Calculated properties

| crystal | space group | theory | remark | result |
|---|---|---|---|---|
| orthorhombic Cu₅Pd₅Sr₂ | Pmmm | DFT-r2SCAN | - | absorption of a small sphere in water (400 to 700 nm) 17 μm²/μm³; absorption of a small sphere in water (700 to 1350 nm) 4.0 μm²/μm³ |
| orthorhombic Cr₆ErGe₆ | Amm2 | DFT-r2SCAN | metallic, and in good metals electrons carry most of the heat | bulk over shear modulus 1.05; longitudinal sound speed 5.14 km/s; transverse sound speed 3.33 km/s; mean sound speed 3.66 km/s; Debye temperature 435 K; minimum lattice thermal conductivity 1.1 W/(m K) |
| cubic CuIrTiMg | F4̄3m | DFT-r2SCAN | - | permittivity at 633 nm (ε1) 2.3; permittivity at 633 nm (ε2) 21 |
| Mg3Cu5 | Cmmm | DFT-r2SCAN | - | colour CIELAB (L*) 84; colour CIELAB (a*) 3; colour CIELAB (b*) -5; colour CIELAB (C*) 6 |
| P2Se | Cm | r2SCAN+rVV10 | - | elastic constant (C44) 14.2 GPa; elastic constant (C55) 3.6 GPa; elastic constant (C66) 9.3 GPa; elastic constant (C15) -0.1 GPa; elastic constant (C25) -0.8 GPa; elastic constant (C35) -0.8 GPa |
| cubic ReFr₂Br₆ | Fm3̄m | r2SCAN+rVV10 | - | calculated band gap 1.77 eV |
| tetragonal PdCoAs | P4/nmm | DFT-r2SCAN | - | states at the Fermi level per eV per atom of its element (Co 3d) 0.20; states at the Fermi level per eV per atom of its element (Pd 4d) 0.17; states at the Fermi level per eV per atom of its element (As 4s) 0.037; states at the Fermi level per eV per atom of its element (As 4p) 0.12 |
| tetragonal Cu₂Sr₂TeSF₂ | P4mm | DFT-r2SCAN | - | elastic constant (C11) 129 GPa; elastic constant (C12) 26.3 GPa; elastic constant (C13) 47.8 GPa; elastic constant (C33) 84.9 GPa; elastic constant (C44) 26.4 GPa; elastic constant (C66) 20.1 GPa |